Computed values

When AsGa₆P₃Sb₂ in C2 is calculated with PBE, the volume is 24.1 A^3/atom.
We ran PET-OMat-S (machine-learned potential) on AlAsInP in P3m1 and found that its volume is 24.9 A^3/atom.
We ran PBEsol on ClCs₂I₅Sn in I4mm and found that its volume is 41.7 A^3/atom.
When ScTi3N4 in Pm-3m is calculated with LDA, the mixing enthalpy with respect to Fm3̄m ScN and Fm3̄m TiN is 25.90 meV atom⁻¹.
When LaO₈Ta₂Y in C2 is calculated with PBE, the hole conductivity effective mass (directional harmonic mean) is 1.901 mₑ.
When substitutional Al on the Fe site (Al_Fe) in CaFeH₆Mg in F4̄3m (1 in 4) is calculated with mBJ (remark: doubtful), the total spin moment per cell is 1 Bohr magnetons.
We ran PBE on In substituting for Pd in SrPd2As2 in P4/mmm (12.5% In) and found that its density of states within about 0.4 eV of the Fermi energy is 0.350 states/eV per atom.
When substitutional Sn on the P site (Sn_P) (site 1 of 2) in Al₃As₃Ga₂InP₃ in Cm (1 in 9) is calculated with PBEsol, the substitution energy is 2.12 eV.
When a neutral Si vacancy (4-fold site) in Si2CGe in R3m (28-atom cell) is calculated with RPBE, the density of states within about 0.4 eV of the Fermi energy is 0.147 states/eV per atom.
When the (101̄0) surface plane of CNZr₂ in R3̄m (5.6 Å film) is calculated with r2SCAN, the work function φ is 3.76 eV.
When a neutral Si-on-Ge antisite in Ge3Si3N8 in P-6 (28-atom cell, from the pure elements) is calculated with PBE (remark: doubtful: it includes the strain energy of another functional's geometry), the E_form is -2.75 eV.
We ran PBEsol on the (001) surface plane of NaCl-type scandium bismuthide (5.9 Å film) and found that its mean nearest-neighbor separation is 2.962 Å, its slab thickness d between the centres of the outermost atoms is 3.440 Å and its shortest interatomic distance is 2.962 Å.